{"formula": "hydroxylated (111) surface of MgO bearing 13.1 bridging OH groups per nm², following uptake of 6.6 HCl molecules per nm²", "case": "0.92 nm² surface cell", "xc": "r2SCAN+rVV10", "remark": "a rebuilt layer, which a real surface needn't reach; from a provisional projection", "ICOHP_avg,before of retained O–Mg back bonds for surface O that ends up bonded to 1 added H [eV]": -1.41, "average O-Mg back-bond ICOHP after surface modification (unbroken bonds, surface O with 1 added H) [eV]": -1.02}